Calculated properties

With GGA-PBEsol, we obtain for Zn diffusion along the (10-13)[1-210] symmetric tilt grain boundary in hcp Ru (remark: the same calculation in r2SCAN missed its lab check) a ΔE for moving the solute from its most stable bulk Ru site to the segregation site (negative = downhill) of -0.67 eV.
Calculations on interfacial diffusion of Sb at the Ru(0001)/TiN(111) coincidence interface with Ti-terminated TiN (surface cell ratio 16:13, misorientation 13.9°, ε1 = 0.3% and ε2 = 0.3% in TiN) with r²SCAN (remark: this method missed its lab check; an idealized interface) yield a ΔE for moving the solute from its most stable bulk Ru site to the segregation site (negative = downhill) of -0.87 eV.